compound & space group & system & functional & result \\
\hline
GdRuO4 & P-1, #2 & 155Gd Mössbauer spectrum & r2SCAN & mean isomer shift against a source in SmPd3 0.53 mm/s \\
CsRbTlBr3 & P21/m, #11 & - & r2SCAN+rVV10 & distance to the next valence band 0.02 eV \\
IrSe2F & C2/m, #12 & - & r2SCAN & hole mass (at 5° from [10−1]) 0.35 m_e; hole mass (along b) 0.62 m_e; hole mass (at 14° from [101]) 2.9 m_e \\
CaZrS3 & Pnma & - & r2SCAN & electron mass (along c) 1.4 m_e; electron mass (along a) 1.6 m_e; electron mass (along b) 1.9 m_e \\
Fe3AlC & R-3m, #166 & - & r2SCAN & plasma frequency 1.90 eV; rms Fermi velocity 1.52 ×10⁵ m/s; resistivity times mean free path 23.9 ×10⁻¹⁶ Ω m²; lowest plasma frequency 1.54 eV; highest plasma frequency 2.05 eV; resistivity times mean free path along best axis 21.0 ×10⁻¹⁶ Ω m² \\
ScAg8 & I4/mmm, #139 & - & r2SCAN & interband ε2 (0.5 eV) 112; interband ε2 (0.75 eV) 52; interband ε2 (1 eV) 35; interband ε2 (1.25 eV) 21; interband ε2 (1.5 eV) 15; interband ε2 (2 eV) 8.3 \\
In5GaS8 & I-4, #82 & - & r2SCAN & formation energy -0.65 eV/atom \\
VRh5Ir6 & Immm, #71 & - & r2SCAN & formation energy -0.17 eV/atom \\
SrNiCuGe & R3m, #160 & - & r2SCAN & elastic constant (C11) 175 GPa; elastic constant (C12) 66.2 GPa; elastic constant (C13) 23.6 GPa; elastic constant (C33) 111 GPa; elastic constant (C44) 14.3 GPa; elastic constant (C14) 0.6 GPa \\
FrCaI3 & P63/mmc, #194 & - & r2SCAN+rVV10 & electron mass (in the ab plane) 1.1 m_e; electron mass (along c) 0.46 m_e \\
PdAuF6 & P-1, #2 & - & r2SCAN shifted to the HSE06 gap & calculated onset above band gap 0.51 eV; onset of direct absorption at 10 per μm 2.35 eV; direct absorption at 589 nm 0.00 per μm; efficiency of an ideal solar cell 0.5 μm thick by direct absorption 13.1 % \\
C8H5BrN2S & P-1, #2 & - & r2SCAN+rVV10 & quadrupole coupling size (Br) 623 MHz; highest NQR line (Br) 312 MHz \\
NbAu2Zn & P4/mmm, #123 & - & r2SCAN & states at the Fermi level per eV per atom of its element (Nb 4d) 1.50; states at the Fermi level per eV per atom of its element (Au 5d) 0.16; states at the Fermi level per eV per atom of its element (Zn 3d) 0.007 \\
La12ScIn3 & P4/mmm & - & r2SCAN & volume 33.2 Å³/atom \\
HoNiB4 & I4/mmm & - & r2SCAN & plasma frequency 2.79 eV; rms Fermi velocity 3.27 ×10⁵ m/s; resistivity times mean free path 22.7 ×10⁻¹⁶ Ω m²; lowest plasma frequency 2.76 eV; highest plasma frequency 2.85 eV; resistivity times mean free path along best axis 21.6 ×10⁻¹⁶ Ω m² \\
Y5CoTe4 & I4/m, #87 & - & r2SCAN+rVV10 & electrons per atom (filled shells, Y 4d) 2.1; band centre from the valence band top (filled shells, Y 4d) -2.40 eV; electrons per atom (filled shells, Co 3d) 7.8; band centre from the valence band top (filled shells, Co 3d) -1.67 eV; electrons per atom (filled shells, Te 5s) 1.7; band centre from the valence band top (filled shells, Te 5s) -12.07 eV \\
Ca2CrSbO6 & P21/m, #11 & - & r2SCAN+U & electron mass (at 6° from c) 0.79 m_e; electron mass (at 6° from the normal to the bc plane) 0.87 m_e; electron mass (along b) 2.3 m_e \\
YScPdZn & P4mm, #99 & - & r2SCAN & interband ε2 (3 eV) 7.7; interband ε2 (5 eV) 9.3 \\
La2YMgCo & P4/mmm, #123 & - & r2SCAN & quadrupole coupling size (Co) 104 MHz; highest NQR line (Co) 22.2 MHz \\
Ca3Au2Ge & Cmmm, #65 & - & r2SCAN & resistivity times mean free path along worst axis 26.9 ×10⁻¹⁶ Ω m² \\
KNbO3 & Pm-3m, #221 & - & r2SCAN & nearest neighbours (Nb–O) 2.00 Å; nearest neighbours (K–O) 2.83 Å \\
Rb2TaOCl5 & I4mm & - & r2SCAN+rVV10 & distance to the next valence band 0.00 eV \\
Ca2RhTaO6 & P21/c, #14 & - & HSE06 & calculated least direct gap 2.98 eV; calculated band gap with spin-orbit coupling 2.93 eV; calculated least direct gap with spin-orbit coupling 2.98 eV \\
NbCu3 & Pmmn, #59 & - & r2SCAN & bulk modulus 180 GPa \\
Zn2TeSe & Cm & - & r2SCAN+rVV10 shifted to the HSE06 gap & refractive index at long wavelengths 2.62; electronic permittivity 6.86; refractive index at 589 nm 2.88; birefringence at long wavelengths 0.005; birefringence at 589 nm 0.039; onset of direct absorption at 1 per μm 2.27 eV \\
Mn2O(PO4) & Pnma, #62 & - & r2SCAN+U & mean Bader basin volume (Mn) 9.8 Å³; mean Bader basin volume (P) 2.7 Å³; mean Bader basin volume (O) 14.7 Å³ \\
Fe6GaSi & P4/mmm & - & r2SCAN & shear modulus 72.8 GPa; Young's modulus 191 GPa; Poisson ratio 0.32; density 7.62 g/cm³; hydrostatic bulk modulus 173 GPa; universal anisotropy index 2.6 \\
Cs3La2YTe6 & C2/m & - & r2SCAN+rVV10 shifted to the HSE06 gap & refractive index at long wavelengths 2.42; electronic permittivity 5.84; refractive index at 589 nm 2.69; birefringence at long wavelengths 0.109; birefringence at 589 nm 0.196; onset of direct absorption at 1 per μm 2.71 eV \\
Zn3GaAl3 & P63/m & - & r2SCAN & electrons per atom (filled shells, Zn 3d) 10; band centre from the Fermi level (filled shells, Zn 3d) -7.99 eV; electrons per atom (filled shells, Ga 4s) 1.2; band centre from the Fermi level (filled shells, Ga 4s) -5.93 eV; electrons per atom (filled shells, Ga 4p) 2.3; band centre from the Fermi level (filled shells, Ga 4p) -4.71 eV \\
GaSnTaO6 & P-31c, #163 & - & r2SCAN & nearest neighbours (Ga–O) 1.98 Å; nearest neighbours (Ta–O) 1.98 Å; nearest neighbours (Sn–O) 2.09 Å \\
Ba2HgSb2 & Cmc21, #36 & - & r2SCAN+rVV10 & mean electron effective mass 0.16 m_e \\
Sr3Zn3In2 & Cmcm, #63 & - & r2SCAN & unscreened plasma energy of free electrons 3.08 eV; least unscreened plasma energy over polarisations 2.29 eV; lowest plasmon 10.60 eV; plasmonic quality −ε1/ε2 at 633 nm 0.33; sunlight absorbed by an opaque piece 40 %; daylight through a 10 nm film 28 % \\